DFT results

Crystal; Space group; Theory; Result
tetragonal Cu₃Ga₃Si₅P₈S₄; No. 82; HSE06 hybrid DFT; "calculated min. direct gap 1.91 eV; ρ_calc 3.50 g cm⁻³"
trigonal Zn₂Ni(BF₄)₂F₆; No. 147; HSE06 hybrid DFT; calculated min. direct gap 3.49 eV
rhombohedral Li₁₃Zn₄N₇ (lithium zinc nitride); No. 166; HSE06 hybrid DFT; calculated min. direct gap 1.97 eV
orthorhombic Ca(BF₄)₂; No. 62; HSE06 hybrid DFT; calculated min. direct gap 10.61 eV
Li2La8Si6O24(O2); P-6; HSE06 hybrid DFT; "calculated min. direct gap 5.30 eV; calculated band gap with SOC 5.02 eV"
tetragonal CuBeP (copper beryllium phosphide); No. 129; HSE06 hybrid DFT; calculated min. direct gap 1.62 eV
rhombohedral PtSb₂(PO₄)₂(P₂O₇)₂; No. 148; HSE06 hybrid DFT; "calculated min. direct gap 2.62 eV; calculated band gap with SOC 2.60 eV"
KMnS2; C2/m; HSE06 hybrid DFT; calculated min. direct gap 2.31 eV
tetragonal BiAuCl₄ (bismuth gold chloride); No. 91; HSE06 hybrid DFT; "calculated min. direct gap 3.62 eV; calculated band gap with SOC 2.59 eV"
triclinic Cd₂Al₆Te₁₁ (cadmium aluminum telluride); No. 1; HSE06 hybrid DFT; "calculated min. direct gap 2.41 eV; calculated band gap with SOC 2.22 eV"
cubic NiGe₂F₆; No. 205; r²SCAN+U; calculated min. direct gap 4.28 eV
cubic Cu₃AuTiTe₄ (copper gold titanium telluride); No. 215; r²SCANh; "calculated min. direct gap 1.41 eV; calculated band gap with SOC 1.40 eV; ρ_calc 6.91 g cm⁻³"